Calculated properties

With DFT (r2SCAN), we obtain for the Cu-S pair (Cu on Ru's site and S on Ru's site) in Ru (space group P63/mmc) (96-site supercell) (remark: this method missed its lab check on indium's pairs in Cu and Ag) a binding energy (of the most stable configuration found, positive if they attract) of 0.393 eV.
Calculations on the complex of two titanium atoms replacing two rhodium atoms in rhodium (space group Fm3̄m) (cell with 108 lattice sites, actual separation 4.67 Å, nominal site separation 4.66 Å, 2 mutual host neighbours) with RPBE on rescaled r2SCAN geometries (remark: the same calculation in r2SCAN missed its lab check on indium's pairs in Cu and Ag; the interaction reaches far, so further shells and periodic images may matter) yield a binding energy (positive if they attract) of -0.079 eV.
With DFT (r2SCAN), we obtain for the defect pair of interstitial oxygen and off-center fluorine substituting for cobalt in cobalt (space group Fm3̄m) (supercell: 108 sites, separation: 2.43 Å, shared host neighbors: none, Co neighbors: 4 for F, 5 for O) (remark: not checked against measurements; r2SCAN overstates cobalt's moment; may include binding to the vacancy beside F; the interaction reaches far, so further shells and periodic images may matter) a binding energy (positive if they attract) of 1.232 eV.
With RPBE on r2SCAN+rVV10 geometries, we obtain for one Cs adatom on unsupported graphene with a divacancy whose 4 edge carbons are replaced in alternation by N and O (remark: the same calculation in r2SCAN+rVV10 missed its lab check) a binding energy (at its deepest site, against the free atom, positive if bound) of 1.89 eV, an energy relative to the free atom (at the transition state for passing through) of 4.02 eV, an energy relative to an adatom on the pristine sheet (at its deepest site) of -0.79 eV and an energy relative to an adatom on the pristine sheet (at the transition state for passing through) of 5.12 eV.
With RPBE on r2SCAN+rVV10 geometries, we obtain for one Y atom on free-standing monolayer 1H-MoSe2 with a vacancy of one Mo and all its six Se neighbours (remark: the same calculation in r2SCAN+rVV10 missed its lab check; the empty opening is metastable) a binding energy (at its deepest site, against the free atom, positive if bound) of 7.30 eV, an energy relative to the free atom (at the transition state for passing through) of -6.95 eV, an energy relative to an adatom on the pristine sheet (at its deepest site) of -5.90 eV and an energy relative to an adatom on the pristine sheet (at the transition state for passing through) of -5.56 eV.
With RPBE on rescaled r2SCAN geometries, we obtain for the As_Si + H_i defect complex in nickel monosilicide (space group Pnma) (MnP-type structure, 96-site supercell, separation 2.20 Å, 3 shared host neighbours, H with 3 Ni and 1 Si neighbours) (remark: not checked against measurements) a binding energy (positive if they attract) of -0.213 eV.
Calculations on Cd adatom on a free-standing 1T-HfSe₂ monolayer with a nearest-neighbour Se divacancy across the layer, one vacancy in the top and one in the bottom face with rev-vdW-DF2 on r2SCAN+rVV10 geometries (remark: the same calculation in r2SCAN+rVV10 missed its lab check; the empty opening is metastable) yield a binding energy (at its deepest site, against the free atom, positive if bound) of 1.07 eV, an energy relative to the free atom (at the transition state for passing through) of 0.12 eV, an energy relative to an adatom on the pristine sheet (at its deepest site) of -0.89 eV and an energy relative to an adatom on the pristine sheet (at the transition state for passing through) of 0.30 eV.
With DFT (r2SCAN), we obtain for the Ti_Nb + O_i defect complex in niobium (space group Im3̄m) (108-site cell, d_pair = 1.95 Å, 4 host neighbors in common, CN(O–Nb) = 5) (remark: not checked against measurements) a binding energy (positive if they attract) of 0.510 eV.
With r2SCAN+rVV10, we obtain for one Hf atom on free-standing monolayer 1H-WSe2 with two neighbouring empty Se columns (remark: this method missed its lab check; at its deepest site the atom has taken the place of one W, which it pushed off) a binding energy (at its deepest site, against the free atom, positive if bound) of 6.58 eV, an energy relative to bulk Hf (at its deepest site) of 0.10 eV and an energy relative to an adatom on the pristine sheet (at its deepest site) of -4.81 eV.
With PBEsol on rescaled r2SCAN geometries, we obtain for the complex of substitutional Ru_Mo with off-centre F_Mo in molybdenum (space group Im3̄m) (supercell size: 108 sites) (remark: the same calculation in r2SCAN missed its lab check on indium's pairs in Cu and Ag; may include binding to the vacancy beside F) a binding energy (of the most stable configuration found, positive if they attract) of 0.381 eV.
With RPBE on rescaled r2SCAN geometries, we obtain for the Mn_Cu + O_i defect complex in copper (space group Fm3̄m) (108-site cell, d_pair = 1.85 Å, 3 host neighbors in common, CN(O–Cu) = 3) (remark: not checked against measurements) a binding energy (positive if they attract) of 0.256 eV.
Calculations on one V atom on free-standing pristine monolayer 1T-PtS2 with RPBE on r2SCAN+rVV10 geometries (remark: the same calculation in r2SCAN+rVV10 missed its lab check; at its deepest site the atom has taken the place of one Pt, which it pushed off) yield a binding energy (at its deepest site, against the free atom, positive if bound) of 4.44 eV.
With HSE06+rVV10 on r2SCAN+rVV10 geometries, we obtain for single Re atom on suspended single-layer 1H-MoSe₂ with one V_Se in the top face (remark: the same calculation in r2SCAN+rVV10 missed its lab check) a binding energy (at its deepest site, against the free atom, positive if bound) of 4.90 eV and an energy relative to an adatom on the pristine sheet (at its deepest site) of -3.88 eV.
With HSE06+rVV10 on r2SCAN+rVV10 geometries, we obtain for lone Pd adatom on a suspended 1H-MoS₂ sheet, one layer thick, strained 4% in biaxial tension, with two nearest S vacancies on opposite surfaces (remark: the same calculation in r2SCAN+rVV10 missed its lab check) a binding energy (at its deepest site, against the free atom, positive if bound) of 4.26 eV, an energy relative to the free atom (at the transition state for passing through) of -3.32 eV, an energy relative to an adatom on the pristine sheet (at its deepest site) of -1.88 eV and an energy relative to an adatom on the pristine sheet (at the transition state for passing through) of -0.94 eV.
Calculations on a single Br atom on a pristine freestanding 1H-MoS₂ monolayer with rev-vdW-DF2 on r2SCAN+rVV10 geometries (remark: barely checked against measurements) yield a binding energy (at its deepest site, against the free atom, positive if bound) of 0.83 eV and an energy relative to ½ Br2 (at its deepest site) of 0.41 eV.
Calculations on Zr single atom + V_S(top) in free-standing 1T-PtS₂ monolayer with rev-vdW-DF2 on r2SCAN+rVV10 geometries (remark: the same calculation in r2SCAN+rVV10 missed its lab check; at its deepest site the atom has taken the place of one Pt, which it pushed off; a lower state that displaces an atom of the sheet isn't counted) yield a binding energy (at its deepest site, against the free atom, positive if bound) of 7.89 eV and an energy relative to an adatom on the pristine sheet (at its deepest site) of -2.16 eV.
With RPBE on r2SCAN+rVV10 geometries, we obtain for single Nb atom on Se-deficient freestanding monolayer InSe, one Se atom removed from the top surface (remark: the same calculation in r2SCAN+rVV10 missed its lab check) a binding energy (at its deepest site, against the free atom, positive if bound) of 3.57 eV and an energy relative to an adatom on the pristine sheet (at its deepest site) of -1.12 eV.
With rev-vdW-DF2 on r2SCAN+rVV10 geometries, we obtain for a single Cl atom on free-standing single-layer 1H-MoS₂ with a monovacancy in the upper S plane (remark: barely checked against measurements) a binding energy (at its deepest site, against the free atom, positive if bound) of 3.17 eV, an energy relative to ½ Cl2 (at its deepest site) of -1.75 eV and an energy relative to an adatom on the pristine sheet (at its deepest site) of -2.18 eV.
Calculations on a single O atom on free-standing single-layer 1H-WSe₂ with a monovacancy in the upper Se plane with RPBE-D3(0) on r2SCAN+rVV10 geometries (remark: barely checked against measurements; a lower site may be missing) yield a binding energy (at its deepest site, against the free atom, positive if bound) of 7.00 eV, an energy relative to ½ O2 (at its deepest site) of -4.12 eV and an energy relative to an adatom on the pristine sheet (at its deepest site) of -4.52 eV.
With r2SCAN+rVV10, we obtain for one S atom on free-standing pristine monolayer 1H-MoS2 (remark: barely checked against measurements) a binding energy (at its deepest site, against the free atom, positive if bound) of 2.00 eV.
Calculations on one O atom on free-standing graphene with a divacancy whose 4 rim atoms are replaced by O with rev-vdW-DF2 on r2SCAN+rVV10 geometries (remark: barely checked against measurements; a lower site may be missing) yield a binding energy (at its deepest site, against the free atom, positive if bound) of 3.72 eV, an energy relative to ½ O2 (at its deepest site) of -0.66 eV and an energy relative to an adatom on the pristine sheet (at its deepest site) of -1.55 eV.
With RPBE on r2SCAN+rVV10 geometries, we obtain for Sc single atom on free-standing 1L h-BN with a 5-7-7-5 Stone-Wales defect (remark: the same calculation in r2SCAN+rVV10 missed its lab check) a binding energy (at its deepest site, against the free atom, positive if bound) of 4.01 eV and an energy relative to an adatom on the pristine sheet (at its deepest site) of -4.08 eV.
Calculations on the Cu_Ru + N_i defect complex in ruthenium aluminide (space group Pm3̄m) (CsCl-type structure, 108-site supercell, separation 2.18 Å, 2 shared host neighbours, N with 2 Al and 3 Ru neighbours) with DFT (r2SCAN) (remark: not checked against measurements) yield a binding energy (positive if they attract) of -0.243 eV.
Calculations on single Fe atom on freestanding monolayer 1H-MoSe₂ with one Mo and three adjacent Se atoms removed from the upper face with RPBE on r2SCAN+rVV10 geometries (remark: the same calculation in r2SCAN+rVV10 missed its lab check) yield a binding energy (at its deepest site, against the free atom, positive if bound) of 4.58 eV, an energy relative to the free atom (at the transition state for passing through) of -4.34 eV, an energy relative to an adatom on the pristine sheet (at its deepest site) of -3.41 eV and an energy relative to an adatom on the pristine sheet (at the transition state for passing through) of -3.17 eV.